Computed values

hybrid DFT (HSE06) gives CaYMgGa (F-43m, cubic) a theoretical band gap of 0.0 eV. hybrid DFT (HSE06) gives SrMoSiO5 (C2/c, monoclinic) a theoretical band gap of 1.3 eV.